DFT results

aluminum orthoarsenate (I-4); HSE06's gap, shifted by Allen-Heine-Cardona theory (r2SCAN) and a learned potential's expansion (of a structure that only it relaxed); band gap at 300 K, with r2SCAN's phonons: 5.45 eV